## Te2ICl in C2/m
HSE06+D3 results
volume per atom: 31 Å³/atom

## tetragonal YBiO2Se in I4mm, No. 107
r2SCAN meta-GGA results
volume per atom: 18 Å³/atom

## cubic Ir2BeZn in Fm-3m, No. 225
r2SCAN meta-GGA results
volume per atom: 12 Å³/atom

## KTa3S6 in R-3
r2SCAN+rVV10 results
volume per atom: 24 Å³/atom